Simulation summary

ilmenite-type NaNbO3 by r2SCAN -> formation energy per atom -2.7 eV atom⁻¹; vs expt.: NaNbO3 (orthorhombic, Pbcm): formation enthalpy = -1287 kJ/mol (298 K)
B2 CaHg by r2SCAN -> formation energy per atom -0.6 eV atom⁻¹; vs expt.: formation enthalpy = -114 kJ/mol (298 K, Knudsen effusion mass spectrometry)
SrIrZnGa2 (space group P4/mmm) by r2SCAN -> formation energy per atom -0.5 eV atom⁻¹
NdOI (space group P4/nmm) by r2SCAN+rVV10 -> formation energy per atom -3.0 eV atom⁻¹
La2AgZn5 (space group Cmcm) by r2SCAN -> formation energy per atom -0.3 eV atom⁻¹
CaVO3 (space group C2/c) by r2SCAN+U -> formation energy per atom -2.9 eV atom⁻¹
Ca2Cu4GaSi3 (space group P4mm) by r2SCAN -> formation energy per atom -0.4 eV atom⁻¹
La2YSi2 (space group P4/mbm) by r2SCAN -> formation energy per atom -0.7 eV atom⁻¹
Sr2LaCu3O6 (space group P4/mmm) by r2SCAN -> formation energy per atom -2.1 eV atom⁻¹
FrPdH2 (space group Cmcm) by r2SCAN -> formation energy per atom -0.3 eV atom⁻¹
CeHf2N4 (space group Cmcm) by r2SCAN -> formation energy per atom -1.8 eV atom⁻¹
C6H18Cl4N2Pt (space group P21/c) by r2SCAN+rVV10 -> formation energy per atom -0.4 eV atom⁻¹
Cu2MgF6 (space group Pnnm) by r2SCAN+U -> formation energy per atom -2.5 eV atom⁻¹
Tm4Ir7Ge6 (space group Im-3m) by r2SCAN -> formation energy per atom -1.0 eV atom⁻¹
YAuSb (space group P3m1) by r2SCAN+rVV10 -> formation energy per atom -0.9 eV atom⁻¹
Sc14HfZr (space group Amm2) by r2SCAN -> formation energy per atom 0.0 eV atom⁻¹
VWPd4 (space group P4/mmm) by r2SCAN -> formation energy per atom -0.2 eV atom⁻¹
Ti2O3 (space group Cc) by r2SCAN+U -> formation energy per atom -3.1 eV atom⁻¹; vs expt.: Ti2O3 (β, R-3c): formation enthalpy = -1520.9 kJ/mol (298 K)
CrRh2 (space group I4/mmm) by r2SCAN -> formation energy per atom -0.1 eV atom⁻¹
C10H7CuN7O (space group P-1) by r2SCAN+rVV10 -> formation energy per atom 0.1 eV atom⁻¹
PaO2Cl (space group Cmcm) by r2SCAN+rVV10 -> formation energy per atom -3.4 eV atom⁻¹
Sn6As2TeS3 (space group C2/m) by r2SCAN+rVV10 -> formation energy per atom -0.3 eV atom⁻¹
TiV6Mo2 (space group C2/m) by r2SCAN -> formation energy per atom 0.0 eV atom⁻¹
Cs2HgSnI4 (space group C2/m) by r2SCAN+rVV10 -> formation energy per atom -1.0 eV atom⁻¹
HgIn2Te2 (space group P2_1/m) by r2SCAN+rVV10 -> formation energy per atom -0.3 eV atom⁻¹
Sc3MgPt4 (space group P4/mmm) by r2SCAN -> formation energy per atom -1.2 eV atom⁻¹
W2MoNiB3 (space group Cmcm) by r2SCAN -> formation energy per atom -0.5 eV atom⁻¹
K2YIO6 (space group Fm-3m) by r2SCAN -> formation energy per atom -1.9 eV atom⁻¹
Nb12Ga3Si (space group Pmmm) by r2SCAN -> formation energy per atom -0.3 eV atom⁻¹
Ta6VMn5 (space group Cmmm) by r2SCAN -> formation energy per atom -0.1 eV atom⁻¹
Ra2UO4 (space group Pbam) by r2SCAN+U -> formation energy per atom -3.2 eV atom⁻¹
MnFe2Te3 (space group P2_1/m) by r2SCAN+rVV10 -> formation energy per atom -0.2 eV atom⁻¹